Simulation summary

CHCHCCHCH* dissociation into CHCHC* and C₂H₂* on Mo(110) | RPBE//rev-vdW-DF2 | energy barrier for the surface reaction from the adsorbed initial state 0.61 eV